Crystal; Case; Method; Remark; Electrostatic potential jump from the vacuum below to the vacuum above [mV]
ZrSSe-on-ZrSe2 bilayer, AbC BcA stacked, with the ZrSSe layer ordered S-Zr-Se upward; atomic planes listed from the bottom, A/B/C for anions, layers strained to share one in-plane unit cell; HSE06-D3(BJ) on r2SCAN+rVV10 geometries; not checked against measurements; -106.8